compound, symmetry, system, method, remark, result
a-SiO2, -, "reaction Si-O + HF → Si-F + H-O of one molecule with one Si-O bond, at one 1.62 Å bond picked as typical, with the attacked Si bonded to 4 O, and the leaving O to 2 Si at an angle of 128° to the bond", r2SCAN on r2SCAN+rVV10 geometries, the same calculation in r2SCAN+rVV10 missed its lab check on reaction energies; a learned potential made the glass, "reaction energy ΔE referenced to the isolated molecule and the bare glass, negative if favorable 0.40 eV"
amorphous InGaZnO4 of low density (5.24 g/cm³), -, "In atom (neighbours O at 2.08, 2.09, 2.13, 2.24, 2.38 and 2.64 Å; nearest metal Zn at 2.85 Å; 5.76 Å from the defect) at an O vacancy holding one H (charge 0; as H on metal; the missing O was bonded to 1 In, 1 Ga and 1 Zn; nearest metals Ga at 1.9 Å, Zn at 2.3 Å, In at 2.3 Å, Zn at 2.7 Å and In at 3.2 Å)", HSE06 on r2SCAN geometries, not checked against measurements; a learned potential made the glass; it may ionize in a larger cell; this method's Ga and In couplings were 30 to 70% too small in two measured radicals; the isotropic part lacks core polarization; this form is never the stable one in HSE06, isotropic hyperfine constant A_iso of ¹¹⁵In 62.7 MHz; smallest-magnitude eigenvalue of the In-115 hyperfine matrix 62.0 MHz; ¹¹⁵In hyperfine interaction along the principal axis of second-strongest coupling 62.1 MHz; ¹¹⁵In HFCC (largest-magnitude principal component) 64.1 MHz
product complex of the gas-phase reaction Hf(CH3O)(MeCp)2(CH3) + Si(OH)(NH2)3 → Hf(OSi(NH2)3)(CH3O)(MeCp)(CH3) + MeCpH, -, singlet; second reactant: a molecular model of a silanol on nitride; surface modeled: silicon nitride; MeCpH: 1-methylcyclopentadiene, ωB97X-D3(BJ), -, hydrogen–carbon distance for the bond that the reaction forms 1.11 Å; H-C MBO (bond formed on reaction) 0.90
H/Si(110) (H-capped everywhere but the reacting site), -, "band of the Si-H stretch of SiH2 bonded to two Si (2 modes per cell) at the reacting site after the step Si2H6(g) → Si2H5* + H* (at two bonded surface atoms (bare Si and bare Si)), 1.3 nm² cell", r2SCAN+rVV10, the product may have lower forms, intensity-weighted ⟨ν̃_harm⟩ 2169 cm⁻¹; ν_anh (Morse estimate) 2092 cm⁻¹; harmonic frequency of the deuterated isotopologue (D replacing H) 1559 cm⁻¹
Ge, Fd-3m, "periodically ordered alloy containing 1 Ti_Ge per 16 Ge lattice sites, neutral Ge15Ti cell of symmetry F-43m", DFT (r2SCAN), -, "mean a-axis lattice parameter in terms of the host cell 5.717 Å; solute-induced change in volume ΔV per atom of titanium, referenced to the pure matrix 7.1 Å^3"
bare Ru(0001), -, "reaction RuO4 → RuO3* + O* at a full inhibitor layer of butylphosphonic acid (bound by BuPO3H2 → PC4H10O3* + ½ H2; 5.7 per nm²), less one molecule per cell,, 1.57 nm² cell, gas at 10 Pa", transition-state theory on optB88-vdW//r2SCAN+rVV10, "not checked against measurements; from a constrained structure, not a true saddle; other bonds change too; the adsorbed precursor is ionized, so this holds only at about one per cell; the rate leaves out the wait in a deeper state, so may be far too fast; the reference layer relaxed to a lower form; the top may be a constrained point on the way into the layer; with estimated vibrations", Arrhenius Ea of the reaction from the adsorbed state at 250 °C 0.13 eV; decadic logarithm of the rate coefficient in s⁻¹ for reaction out of the adsorbed state at 250 °C 10.4
a-Hf2Si2O5N2, -, "reaction Si-N + HF → Si-F + H-N of one molecule with one Si-N bond, at one 1.71 Å bond picked for a low transition state, with the attacked Si bonded to 1 O and 3 N, and the leaving N to 1 Si and 2 Hf at angles of 122° and 130° to the bond", r2SCAN+rVV10, this method missed its lab check on reaction energies; a learned potential made the glass; the search is unsure in glasses with a metal; the molecule splits at another bond first; the attacked bond doesn't fully break, change in Gibbs free energy on reaction at 1 bar per gaseous species and 25 °C -0.58 eV; change in Gibbs free energy on reaction at 1 bar per gaseous species and 400 °C 0.00 eV; change in Gibbs free energy on reaction at 1 bar per gaseous species and 900 °C 0.75 eV
clean AlN(10-10) surface, -, "O atom (in O2; bonded to O, and to Al of the surface; one of 2 alike) of reacted H2O2 (split into O2 (on Al) and 2 × H (on N)), coverage 1.08 per nm²", r2SCAN ΔSCF on r2SCAN+rVV10 geometries, not checked against measurements; other products may be lower, initial-state part of the O 1s shift (relative to O bonded to H and O in gaseous H2O2) -2.62 eV
Nb(CH3)3Cl2(ads) → Nb(CH3)3Cl(ads) + Cl(ads) on Si-terminated NbSi2(10-12), -, -, harmonic transition-state theory on optB88-vdW//rev-vdW-DF2, "the same calculation in rev-vdW-DF2 missed its lab check on barriers; the barrier may be too low, as DFT didn't follow the whole path", "log₁₀ of the forward rate constant kf (s⁻¹) at 200 °C 10.9; log₁₀ of the forward rate constant kf (s⁻¹) at 300 °C 11.3; log₁₀ of the forward rate constant kf (s⁻¹) at 400 °C 11.6; log₁₀(k_−1/s⁻¹), reverse step, per site with θ = 1 for each reacting adsorbate, T = 300 °C 5.9; log10 of the reactive sticking probability at 300 °C 0.0"
clean TiN(100) surface, -, "reaction MoCl5 → MoCl5* (between the inhibitors) at a full inhibitor layer of aniline (bound by aniline → C6H6N* + ½ H2; 4.5 per nm²), 1.78 nm² cell", rev-vdW-DF2//r2SCAN+rVV10, not checked against measurements; the top may be a constrained point on the way into the layer, apparent barrier (transition state vs. separated reactants) 0.54 eV
amorphous phase of In-Ga-Zn-O with 1:4:1 cation stoichiometry, -, "O atom (bonded to 2 Ga and 1 Zn; 3.13 Å from the defect) at an O vacancy holding one H (charge +1; as H on metal; the missing O was bonded to 1 In and 2 Ga; nearest metals Ga at 1.7 Å, Ga at 1.9 Å, In at 2.2 Å, Ga at 3.4 Å and In at 3.4 Å)", HSE06 on r2SCAN geometries, "such values missed their lab check; a learned potential made the glass; the sign means little, as η is near 1", ¹⁷O quadrupolar coupling constant C_Q -3.98 MHz
Cu(hfac)2 adsorbed on Al-terminated θ-CuAl2(001) precovered with 3.8 CH3 per nm², -, "1.83 nm² cell, hfac: hexafluoroacetylacetonate", optB88-vdW//rev-vdW-DF2, the same calculation in rev-vdW-DF2 missed its lab check on clean surfaces; the surface itself rearranges; it may split as it lands; the search may have missed a lower arrangement of the layer, Ead (negative = bound) -6.23 eV
As dangling bond (backed by three Ga) near the interface of HfO2 on GaAs(110), -, "1.2 Å into the GaAs from interface 2, the lower (110) face of GaAs against HfO2, total charge +1, reaction: As-H + H in a bond of the channel → bare As + H2", r2SCAN + transition-state theory with a kT/h prefactor, one path at one site in one model; the bonds that change differ from those named; the H2 is bound to the site; a lower spin state wasn't relaxed; not checked against measurements, "lg(kf/s⁻¹), ZPE-corrected, at 125 °C -7.6; lg(kf/s⁻¹), ZPE-corrected, at 400 °C 1.0"
C2 on the mixed aluminum/cobalt-terminated CoAl (110) surface, -, -, optB88-vdW//rev-vdW-DF2, the same calculation in rev-vdW-DF2 missed its lab check; the program warned about an electronic state, formation energy with CH4(g) and H2(g) as reference states 3.41 eV
LaGa6, P4/nbm, r2SCAN structure, r2SCAN + SOC, -, vF (Fermi-surface average) 9.15 ×10⁵ m/s
gas-phase dissociative ionization e⁻ + BH(OMe)2 → BH(OMe)⁺ + OCH3 + 2 e⁻, -, -, r2SCAN-D4//ωB97X-D3(BJ), not checked against measurements, thermodynamic threshold energy at 0 K 12.01 eV
the reaction AlH2(CH2CHCH2)* → AlH2* + CH2CHCH2* on Al/Ir-terminated IrAl(110), -, -, harmonic transition-state theory on r2SCAN+rVV10//rev-vdW-DF2, "the same calculation in rev-vdW-DF2 missed its lab check on barriers; the barrier may be far too high, as the path may not begin at the reactant's lowest pose; an earlier saddle may be higher", log10 of the reactive sticking probability at 300 °C 0.0
aqueous half-reaction [CrF(H2O)5]²⁺ + e⁻ ⇌ [CrF(H2O)5]⁺, -, -, PBE0-D3(BJ)/SMD//B3LYP-D4 with no outer waters and a literature proton hydration energy, the same calculation in ωB97M-V/SMD missed its lab check; the method's mean absolute error on like measurements is 0.38 V, E°_red (vs. SHE) -0.14 V
gaseous FeO(OH)2, -, name: dihydroxooxoiron, ωB97X-D3(BJ), -, distance from the Fe centre to the nearest ligand O atom 1.586 Å; longest Fe–O distance from the central atom to a ligand 1.758 Å; narrowest O–Fe–O angle 109 °; largest angle subtended at Fe by two O atoms 143 °
polar orthorhombic Hf0.5Zr0.5O2 (space group Pca2_1) with 12.5% of the cations replaced by Nb and 6.25% of the anions replaced by N, -, "stress-free, one quasi-random Hf14Zr14Nb4O60N4 cell", DFT-PBEsol, not checked against measurements, lattice parameter a 5.232 Å; cell length b 5.012 Å; c-axis lattice constant 5.048 Å
amorphous Ga2O3, -, "Ga atom (bonded to 4 O; 3.32 Å from the defect) at interstitial H (charge -1; as H on metal; nearest metals Ga at 1.5 Å, Ga at 3.0 Å, Ga at 3.1 Å, Ga at 3.1 Å and Ga at 3.2 Å)", DFT (r2SCAN), "not checked against measurements; a learned potential made the glass; usually not the lowest form at this charge; without the cell's charged background, about 0.2 eV higher per unit of positive charge; with the core hole its sign may differ", "Ga 1s BE shift (initial state only) vs. mean Ga BE of the defect-free film 0.05 eV; Ga 1s binding energy shift in the initial-state approximation, relative to the same atom without the defect -0.05 eV"
"AlN in the flat-layer P6_3/mmc-type hexagonal structure (planarity imposed), 4.17% of cation sites occupied by Gd", -, "stress-free, one quasi-random Al46Gd2N48 cell", r2SCAN+rVV10, -, effective coordination number of Al 4.6; mean interatomic distance from Al to its bonded neighbors 1.950 Å; effective coordination number of Gd 4.9; mean interatomic distance from Gd to its bonded neighbors 2.210 Å; effective coordination number of N 4.5; mean interatomic distance from N to its bonded neighbors 1.954 Å
hydroxylated monoclinic ZrO2 (-111) facet with 4.5 μ-OH groups per nm², -, "N atom (in C12H33HfN4; bonded to 2 C and Hf, and to Zr of the surface) of reacted Hf(NEtMe)4 (turned into C12H33HfN4 (with H from the slab, on O and Zr)), coverage 0.75 per nm²", r2SCAN ΔSCF on r2SCAN+rVV10 geometries, not checked against measurements; other products may be lower, EB(N 1s) − EB(N 1s of N bonded to 2 C and one Hf in gaseous TEMAH) -0.23 eV; initial-state contribution to the N 1s core-level shift relative to N bonded to 2 C and Hf in gas-phase Hf(NEtMe)4 0.89 eV; screening contribution to the N 1s binding energy shift with respect to N bound to 2 C and Hf in gaseous TEMAH -1.12 eV
XeF2 adsorbed on a free sheet of graphene, -, "coverage 0.77 per nm², intact", r2SCAN+rVV10, -, net QTAIM charge of the adsorbate -0.01 e; adsorbate-induced work function change 0.10 eV